Calculated properties

| Compound | System | Theory | Remark | Result |
|---|---|---|---|---|
| β-Si3N4(10-10) (4.5 NH2/nm², 4.5 NH/nm²) | Cl atom (bonded to Al; accepting 2 H bonds from N) of intact adsorbed AlMe2Cl, at a coverage of 0.76/nm² | r2SCAN ΔSCF on r2SCAN+rVV10 geometries | not checked against measurements | Cl 2p3/2 BE shift from gas-phase Al(CH3)2Cl Cl bonded to Al -2.16 eV; initial-state part of the Cl 2p3/2 shift (relative to Cl bonded to Al in gaseous AlMe2Cl) -0.97 eV; final-state (screening) part of the Cl 2p3/2 shift (relative to Cl bonded to Al in gaseous AlMe2Cl) -1.19 eV |
| TaN(100) (cubic, clean, distorted) | Cl atom (bonded to Ta of the surface; one of 2 alike) of reacted GeCl4 (split into Cl2Ge (on Ta) and 2 × Cl (on Ta)), at a coverage of 0.65/nm² | PBEsol ΔSCF on r2SCAN+rVV10 geometries | not checked against measurements; the thin slab distorts; the surface is metastable, as it has a lower form; the slab is probably too thin, so it may be 0.4 eV off; other products may be lower | ΔBE(Cl 2p3/2) vs. Cl bonded to Ge in GeCl4(g) (adsorbate-free surface work function Φ added) -4.66 eV |
| Si(100)-(2×1):H with H–Si–Si–H dimers | Cl atom (in Cl2OV; bonded to V; one of 2 alike) of the adsorbed product of the step Si-H* + VOCl3 → Si-VOCl2* + HCl, at a coverage of 0.85/nm² | r2SCAN ΔSCF on r2SCAN+rVV10 geometries | not checked against measurements; the product may have lower forms; less sure, as electrons probably drifted into a level that the hole pulls down | EB(Cl 2p3/2) − EB(Cl 2p3/2, Cl bonded to V in VOCl3 gas) -2.57 eV; final-state relaxation contribution to the Cl 2p3/2 chemical shift from chlorine bonded to vanadium in the free VOCl3 molecule -1.93 eV |
| (101)-oriented α-cristobalite SiO2 with a single-silanol surface concentration of 4.9 × 10¹⁴ cm⁻² | Cl atom (in Cl3HOV; bonded to V; accepting 2 H bonds from O) of the adsorbed product of the step O-H* + VOCl3 → O-VCl3(OH)*, at a coverage of 0.61/nm² | HSE06 ΔSCF on r2SCAN+rVV10 geometries | not checked against measurements; the product may have lower forms | EB(Cl 2p3/2) − EB(Cl 2p3/2, Cl bonded to V in VOCl3 gas) -2.38 eV |